DFT results

According to r2SCAN with the gap of HSE06, with independent particles, rhombohedral GaAl3O6 (R-3) has an extinction coefficient k of the film at 193 nm of 0.00 and a real part of the film's complex refractive index at 193 nm of 1.96.

At the r2SCAN, with independent particles level, orthorhombic Hf2ZrPb (Cmcm) shows an extinction coefficient k of the film at 193 nm of 2.59, a real part of the film's complex refractive index at 193 nm of 1.59 and a thickness giving an optical density (OD) of 3 at a wavelength of 193 nm of 42 nm.